First-principles data

As vacancy close to the interface between Al2O3 and the cation-terminated (001) surface of In0.5Ga0.5As, in In0.5Ga0.5As, 1.9 Å from Al2O3/In0.5Ga0.5As interface 2, lower cation-terminated In0.5Ga0.5As(001) face, site coordinated by 2 Ga and 2 In | HSE06 (remark: one site in one model; one charge is only metastable; includes a wider rearrangement of the stack; this method missed its lab check) | defect level above the In0.5Ga0.5As VBM for a change of charge from +1 to 0 with atoms frozen in the initial-state geometry: 1.31 eV | Franck-Condon shift in the final state of the +1 → 0 charge transition: 0.48 eV | defect level above the In0.5Ga0.5As VBM for a change of charge from 0 to +1 with atoms frozen in the initial-state geometry: 0.30 eV | Franck-Condon shift in the final state of the 0 → +1 charge transition: 0.53 eV | total mass-weighted displacement, +1/0: 8.1 amu^½ Å